{"compound": "slab model of the monoclinic HfO2 (110) surface (P21/c, free-standing, 8 cation layers)", "system": "clean slab", "method": "r²SCAN+rVV10", "remark": "the same calculation in HSE06 missed its lab check; the k-mesh can miss a band edge", "bulk-referenced ionization potential (average of the two surfaces) [eV]": 6.19}